Simulation summary

V5W4 (P-3m1, trigonal) by DFT (PBEsol) → density of states within about 0.4 eV of the Fermi energy 0.968 states/eV per atom
SrPt4B (P6/mmm), Ir substituting for Pt (6-fold site), 1 in 24 by r2SCAN+SOC → density of states within about 0.4 eV of the Fermi energy 0.523 states/eV per atom
ZrTi3Ge2 (Fmm2) by DFT (PBEsol) → density of states within about 0.4 eV of the Fermi energy 0.709 states/eV per atom, ΔE_mix vs. I4/mcm Zr2Ge and I4/mcm Ti2Ge 30.11 meV atom⁻¹
Ba4Mo2S5O3 (C2/m) by HSE06 hybrid DFT (remark: doubtful: a missing or small moment may come from starting with too little spin, or none) → density of states within about 0.4 eV of the Fermi energy 0.325 states/eV per atom
MoVS3Se (Cm, monoclinic) by r2SCAN+D3(BJ)+SOC → density of states within about 0.4 eV of the Fermi energy 0.500 states/eV per atom
MnCoSb (Fm-3m, cubic) by r2SCAN meta-GGA → density of states within about 0.4 eV of the Fermi energy 0.409 states/eV per atom, spin polarization P close to the Fermi level 19.24 %, maximum site-projected spin moment 4.104 μ_B
corundum-type V2O3 (R-3c) by DFT-LDA → density of states within about 0.4 eV of the Fermi energy 0.826 states/eV per atom, spin polarization P close to the Fermi level 46.82 %, maximum site-projected spin moment 1.104 μ_B; vs measured: ordered moment = 1.2 μB (for V)
Ca3Pd8Au (R3m, rhombohedral), copper-for-gold substitution (Cu_Au), site fraction 1/4 by r2SCAN meta-GGA → density of states within about 0.4 eV of the Fermi energy 0.512 states/eV per atom
Ti3VN4 (Cmmm), Mn substituting for V, 1 in 4 by HISS (remark: doubtful: the cell isn't fully relaxed) → density of states within about 0.4 eV of the Fermi energy 0.185 states/eV per atom, spin polarization P close to the Fermi level -60.64 %, net magnetic moment of the simulation cell (spin only) 8.188 μ_B, maximum site-projected spin moment 4.223 μ_B
ZrSnS2Te2 (P-3m1), neutral Te vacancy, 24-atom cell by r2SCAN+D3(BJ) → density of states within about 0.4 eV of the Fermi energy 0.389 states/eV per atom
CuIn2 (Fm-3m, cubic) by DFT-LDA → density of states within about 0.4 eV of the Fermi energy 0.314 states/eV per atom
Ti3Ta2C4 (C2/m, monoclinic), molybdenum-for-tantalum substitution (Mo_Ta), site fraction 1/6 by r2SCAN meta-GGA → density of states within about 0.4 eV of the Fermi energy 0.327 states/eV per atom